{"compound": "aqueous [Co(C₁₀H₁₂N₂O₈)]⁻ ion", "system": "octahedral, singlet, ligand bound by 2 amine N and 4 carboxyl O; ligand, in any protonation state: ethylenediaminetetraacetate", "method": "B3LYP-D4/C-PCM with no outer waters", "E_ZPE [kJ mol⁻¹]": 636.2, "CN of Co": 6}